Computed values

Compound; Symmetry; System; Theory; Remark; Surface energy [J/m²]
(1 1 0) Ag2 Cu1 In4 surface; C2/m; 4.1 Å film; r2SCAN+SOC; doubtful: it includes the strain energy of another functional's geometry; 0.76